Computed values

compound & symmetry & system & theory & remark & result \\
\hline
Cu5 Sn1 & R32 & - & HISS & - & volume per atom 13.5 A^3/atom \\
Lu2GeSiO7 & Cm & neutral Cu interstitial, 33-atom cell & BLYP+D3 & - & total spin magnetic moment of the cell 0.995 μB; largest on-site spin moment 0.393 μB \\
Ge1 Ru5 Sc6 & Immm & - & SevenNet-0 (machine-learned potential) & - & lowest ω_opt(Γ) (< 0 if imaginary) 60.76 1/cm \\
Ca2 Ga4 Ni1 Rh3 & P-4m2 & Ca_{i}^0, 30-atom cell, μi = μi(pure element) & r2SCAN+SOC & doubtful: it includes the strain energy of another functional's geometry & energy of formation 3.06 eV \\
Cl1 Rh1 Te1 & - & Cl_{Te}^0 in a sheet, periodic cell with 36 atoms & HISS & - & calculated HOMO-LUMO gap 1.304 eV; total spin magnetic moment of the cell 1 μB; largest on-site spin moment 0.818 μB \\
Mg2 Ra1 S3 & Immm & - & r2SCAN+D3(BJ)-ATM & - & calculated largest gap near EF 2.645 eV; calculated HOMO-LUMO gap 2.645 eV \\
Bi1 Ca2 Pd3 & R-3m & - & DFT (PBEsol) & - & ΔHf -0.66 eV atom⁻¹ \\
C7 Hf5 Ti2 & P-1 & O_{C} (site 2 of 4), 1 out of 14 & MS-PBEl & doubtful: it includes the strain energy of another functional's geometry & energy of substitution -4.11 eV \\
Ag1 Ga2 Pd2 Sc1(10-10) surface & P-3m1 & 7.6-Å-thick slab & DFT (r2SCAN) & - & ⟨dNN⟩ 2.556 Å; slab thickness d between the centres of the outermost atoms 6.373 Å; closest atom–atom distance 2.416 Å \\
Fe3PtPd2 & Pmmm & - & EAM (force field) & - & lowest ω_opt(Γ) (< 0 if imaginary) 64.19 1/cm \\
Pu & Fddd & (010) surface, 4.1 Å film & r2SCAN+SOC & doubtful: it includes the strain energy of another functional's geometry & surface energy 1.93 J/m² \\
Cu1 Hf1 Mg1 Zn1(110) surface & F-43m & 4.5-Å-thick slab & DFT (r2SCAN) & - & ⟨dNN⟩ 2.688 Å; slab thickness d between the centres of the outermost atoms 2.953 Å; closest atom–atom distance 2.585 Å \\